DFT results

According to the study of doping limits (r²SCAN, against HSE06's band edges), Al3PSe3 in Cmc21 has a p-type Fermi level limit above Ev of 0.44 eV, an EC − EF at the n-type doping limit of 0.12 eV and a lower of the n-type and p-type doping limits of 0.12 eV. At the the study of doping limits (r²SCAN, against HSE06's band edges) level, orthorhombic bismuth metasilicate in Cmc21 shows a p-type Fermi level limit above Ev of 1.24 eV.